First-principles data

Formula	Symmetry	Theory	Calculated widest gap near the Fermi level [eV]	Calculated gap between filled and empty levels [eV]
In2Al2As3Sb	No. 156	DD-r2SCANH	1.007	1.007